Simulation summary

quartz (silica) [P3221], (N_O + Zr_Si) complex, charge +2, spin 1/2, about C1 symmetry, nucleus: O with 2 Si at 1.58 to 1.64 Å, 2.75 Å from the atom with the most spin by DD-PBE0 on HSE06 geometries => isotropic ¹⁷O hyperfine coupling a -5.05 MHz, axial ¹⁷O hyperfine coupling b (A∥ = a + 2b) -3.63 MHz, quadrupole coupling eQVzz/h of ¹⁷O -5.51 MHz, net spin on the atom (in its Voronoi cell) 0.018 electrons
monoclinic hafnia [P21/c], (F_O + Sr_Hf) complex, charge 0, spin 1/2, on the O site with 3 Hf at a mean 2.08 Å, about C1 symmetry, nucleus: Hf with 7 O at 2.02 to 2.43 Å, 2.03 Å from the atom with the most spin by r²SCAN on HSE06 geometries (remark: this charge is never the stable one; the isotropic part lacks core polarization) => isotropic ¹⁷⁷Hf hyperfine coupling a -21.4 MHz, axial ¹⁷⁷Hf hyperfine coupling b (A∥ = a + 2b) -0.84 MHz